Simulation summary

With r2SCAN, we obtain for AuSb7Te in P3m1 a mean absorption of a small sphere in water from 700 to 1350 nm of 2.3 μm² per μm³ and a mean absorption of a small sphere in water from 400 to 700 nm of 9.4 μm² per μm³.
With r2SCAN, we obtain for CaAs$_{9}$ in R$\bar{3}$m a mean absorption of a small sphere in water from 700 to 1350 nm of 1.3 μm² per μm³ and a mean absorption of a small sphere in water from 400 to 700 nm of 3.2 μm² per μm³.
With r2SCAN, we obtain for Mg3NiPt2Sn3 in Imm2 a mean absorption of a small sphere in water from 700 to 1350 nm of 2.9 μm² per μm³ and a mean absorption of a small sphere in water from 400 to 700 nm of 35.9 μm² per μm³.
Calculations on PtGaSi in F-43m (wavelength: 633, thickness: 10) with PBEsol yield a mean absorption of a small sphere in water from 700 to 1350 nm of 5.6 μm² per μm³ and a mean ε2 of the transitions between bands from 800 to 2500 nm of 17.0.